Calculated properties

* Ta3MoS8, sheet: MACE-MPA-0 (machine-learned potential) (remark: doubtful: the cell and its end members may not have kept one structure) energy of mixing from MoS2 and TaS2 as such sheets -4.219 meV/atom